DFT results

Calculations on tetragonal VO2 (space group I4_1/amd, tetragonal) with AM05 yield a density of states within about 0.4 eV of the Fermi level of 0.612 states/eV per atom, a spin polarisation near the Fermi level of 91.05 % and a largest spin moment on one atom of 1.036 μB.
With PET-OMat-S (machine-learned potential), we obtain for PdPt3S8 (space group C2/m) (remark: doubtful: the cell and its end members may not have kept one structure) an energy of mixing from PtS2 and PdS2 in the Pnnm structure of 37.93 meV/atom.
With PBEsol+SOC, we obtain for rhombohedral RbTmO2 (space group R-3m, rhombohedral) a magnetic moment of 0.46 μB per atom.
Calculations on a (11-20)-oriented rhombohedral CoAgCu5 surface (space group R3m, rhombohedral) (5.2 Å slab) with r2SCAN yield a largest spin moment on one atom of 2.100 μB.
With r2SCAN, we obtain for a neutral Mg vacancy defect (14-fold site) in rhombohedral Mg4Pd3Au (space group R-3m, rhombohedral) (32-atom supercell, referenced to the pure elements) a formation energy of 2.39 eV.
With r2SCAN+D3(BJ), we obtain for a neutral In vacancy defect (site 3 of 5) in trigonal In5GaP4Sb2 (space group P3m1, trigonal) (36-atom supercell, referenced to the pure elements) a formation energy of 1.49 eV.
With PBEsol, we obtain for Hf5Te6Se2 (space group C2/m) a density of states within about 0.4 eV of the Fermi level of 0.466 states/eV per atom and an energy of mixing from Hf5Te8 and Hf5Se8 in the C2/m structure of 13.61 meV/atom.
With r2SCAN, we obtain for Nb substituting for Ta in tetragonal TaVPd6 (space group P4/mmm, tetragonal) (site fraction 1/4) a substitution energy of 0.28 eV.
With r2SCAN, we obtain for a neutral S vacancy (site 3 of 6) in MgCdZn4S6 (space group P3m1) (36-atom cell) a computed widest gap near the Fermi level of 2.016 eV and a computed gap between filled and empty levels of 2.016 eV.
With r2SCAN, we obtain for a neutral Sb-on-S antisite defect in monoclinic Sc4Sb2PS (space group P2/m, monoclinic) (32-atom supercell, referenced to the pure elements) a formation energy of 2.32 eV.
With PBEsol, we obtain for orthorhombic Zr2VN3 (space group Immm, orthorhombic) a density of states within about 0.2 eV of the Fermi level of 0.499 states/eV per atom, a spin polarisation near the Fermi level of 23.86 % and a largest spin moment on one atom of 1.106 μB.
Calculations on a (001)-oriented monoclinic TiMnO4 surface (space group P2/c, monoclinic) (7.3 Å slab) with PBEsol (remark: not the ground state) yield a largest spin moment on one atom of 2.447 μB.
Calculations on Mg substituting for In (next to 2 As and 2 P) in triclinic In2Ga4P3As3 (space group P1, triclinic) (site fraction 1/4) with HSE06 (remark: doubtful: it includes the strain energy of another functional's geometry) yield a substitution energy of 0.21 eV.
Calculations on Mg substituting for In in La4InGa2 (space group R-3m) (1 in 4) with SG4 (remark: doubtful: it includes the strain energy of another functional's geometry) yield a substitution energy of 0.56 eV.
Calculations on monoclinic Ac2Cu2O5 (space group C2/m, monoclinic) with PBEsol yield a density of states within about 0.2 eV of the Fermi level of 0.235 states/eV per atom, a shear modulus (Hill average) of 49.25 GPa, a Young's modulus (Hill average) of 129.8 GPa, a Poisson's ratio (Hill average) of 0.318, a longitudinal speed of sound in a polycrystal of 4.752 km/s and a transverse speed of sound in a polycrystal of 2.456 km/s.
Calculations on Ga substituting for In (14-fold site) in rhombohedral Ca4MgIn3 (space group R-3m, rhombohedral) (site fraction 1/12) with SevenNet-l3i5 (machine-learned potential) yield a substitution energy of 0.17 eV.
Calculations on a neutral Se vacancy (next to 2 Cd and 2 Zn) in Cd3ZnSSe3 (space group Amm2) (32-atom cell) with r2SCAN yield a mean outward shift of the defect site's first shell of neighbours of -0.079 Å and a largest shift of a host atom of 0.730 Å.
Calculations on tetragonal Ca4GaP (space group P4/mmm, tetragonal) with r2SCAN yield a lattice constant a of 5.040 Å and a lattice constant c of 7.031 Å.
Calculations on a (11-20)-oriented rhombohedral Cr2HfVN4 surface (space group R3m, rhombohedral) (7.6 Å slab) with PBEsol (remark: doubtful) yield a surface energy of 2.12 J/m².
With PBEsol, we obtain for Pt3Cu4 (space group C2/m) a bulk modulus of 215 GPa.
With r2SCAN, we obtain for Re substituting for Ga in ZB GaAs (site fraction 1/16) a substitution energy of 3.10 eV.
With HSE06, we obtain for a neutral Cd vacancy defect in monoclinic Cs2Cd2SPo2 (space group C2/m, monoclinic) (28-atom supercell, referenced to the pure elements) (remark: doubtful: it includes the strain energy of another functional's geometry) a formation energy of 3.23 eV.
Calculations on Ti substituting for vanadium in orthorhombic HfVGa (space group Imma, orthorhombic) (site fraction 1/12) with HSE06 yield a substitution energy of 0.07 eV.
With HISS, we obtain for a (100)-oriented tetragonal Ag2GaBS4 surface (space group I-4, tetragonal) (5.5 Å slab) (remark: doubtful: it includes the strain energy of another functional's geometry) a surface energy of 0.53 J/m².
With PET-OMat-S (machine-learned potential), we obtain for the neutral H interstitial in cubic CoPd7 (space group Fm-3m, cubic) (palladium-rich, 32 atoms/cell) a formation energy of -0.07 eV.
Calculations on a neutral Co-on-Cu antisite (next to 4 Co and 8 Cu) in CoAgCu6 (space group P4/mmm) (32-atom cell) with PBEsol yield a density of states within about 0.4 eV of the Fermi level of 0.674 states/eV per atom, a spin polarisation near the Fermi level of -54.36 %, a net spin moment of the cell of 6.737 μB and a largest spin moment on one atom of 1.699 μB.
Calculations on GdNiGa4 (space group P21/m) with PBEsol yield a density of states within about 0.4 eV of the Fermi level of 0.394 states/eV per atom, a spin polarisation near the Fermi level of -21.11 % and a largest spin moment on one atom of 6.903 μB.
With SOGGA11, we obtain for a neutral Ge vacancy defect in hexagonal Zr3Ti3Ge2P (space group P-62m, hexagonal) (supercell of 27 atoms) a density of states within about 0.4 eV of the Fermi level of 0.647 states/eV per atom.
Calculations on a neutral Rh-on-vanadium antisite defect in rhombohedral Hf2V3Rh (space group R-3m, rhombohedral) (supercell of 24 atoms) with HISS yield a density of states within about 0.4 eV of the Fermi level of 0.506 states/eV per atom.
Calculations on a (100)-oriented tetragonal BaGa2Ge2 surface (space group I4/mmm, tetragonal) (8.9 Å slab) with PBEsol yield a density of states within about 0.2 eV of the Fermi level of 0.404 states/eV per atom.
With LDA, we obtain for a neutral Au-on-Ag antisite defect (6-fold site) in monoclinic Ag3AuS2 (space group C2/c, monoclinic) (24-atom supercell, referenced to the pure elements) (remark: doubtful: it includes the strain energy of another functional's geometry) a formation energy of 0.14 eV.
With r2SCAN, we obtain for Pt substituting for Zn in stannite Cu2ZnGeS4 (space group I-42m, tetragonal) (site fraction 1/4) a substitution energy of 2.37 eV.